First-principles data

[DFT (PBEsol)] Cu in Fm-3m, solute Pd on the (111) surface, unreconstructed, with the A step (close-packed, with a square microfacet), on the vicinal (557) surface with terraces 12.4 Å wide, one Pd per 7.6 Å of step, with Pd attached to the step as an adatom (remark: converged only to about 0.04 eV): change in the work function from the clean surface's = 0.00 eV